Computed values

When an ordered monolayer of the carboxylic acid C13H23F3O2 (R-COOH → RCOO* + ½ H2, R = 12,12,12-trifluorododecyl) on bare Al(111) (3.63 molecules per nm², 1 per cell) is calculated with r2SCAN+rVV10 on rev-vdW-DF2 geometries (remark: not checked against measurements), the work function of the uncoated surface is 4.17 eV.